DFT (PBEsol) gives the (010) surface plane of BaAsF in #12 (film thickness 4.5 Å) (remark: doubtful) a D(E) averaged from about 0.2 eV below to about 0.2 eV above E_F of 0.345 states/eV per atom.

r2SCAN meta-GGA predicts that the (001) surface of MgZn2 in C2/c (7.2 Å film) has a WF of 3.86 eV.

MACE-MPA-0 (machine-learned potential) gives Zr6C2N3O in #12 a bulk modulus B_0 of 247 GPa.

HSE06 hybrid DFT gives a lead-on-tin substitution (next to 4 S and 2 Se) in a sheet of HfSn2S3Se3 (x_Pb = 10%) an ionization energy of 6.61 eV.

r2SCAN meta-GGA gives Hf2Zr4Nb2CN7 in C2/m (middle pair) a D(E) averaged from about 0.4 eV below to about 0.4 eV above E_F of 0.347 states/eV per atom and a pair interaction energy E_int (negative values indicate attraction) of 0.102 eV.

DFT (PBEsol) predicts that the (100) surface plane of BaCoAuP in #129 (film thickness 7.6 Å) has an average nearest-neighbor distance of 2.539 Å, a film thickness t from the outermost nuclear positions of 6.239 Å and a shortest interatomic distance of 2.120 Å.

HSE06 hybrid DFT predicts that the (010) surface of Ba3In4Ge2 in C2/m (9.5 Å film) (remark: doubtful: it includes the strain energy of another functional's geometry) has a specific surface energy of 0.66 J/m^2.

SevenNet-0 (machine-learned potential) gives KGaTe2 in #122 a V/N of 37.6 Å³/atom.

BLYP predicts that Ti5Nb5Mo2 in #12 has a D(E) averaged from about 0.4 eV below to about 0.4 eV above E_F of 1.476 states/eV per atom.

HSE06 hybrid DFT predicts that the (110) surface plane of V3CoNi2 in #123 (film thickness 5.3 Å) has a D(E) averaged from about 0.2 eV below to about 0.2 eV above E_F of 0.883 states/eV per atom.

r2SCAN+SOC predicts that a zinc-on-aluminum substitution in AuCu2AlS4 in #121 (1-in-4 replacement) (remark: doubtful: it includes the strain energy of another functional's geometry) has a ΔE_sub of 1.63 eV.

HSE06 hybrid DFT gives an iridium-on-scandium substitution in zircon-type ScVO4 in #141 (1-in-6 replacement) (remark: doubtful: it includes the strain energy of another functional's geometry) a ΔE_sub of 10.03 eV.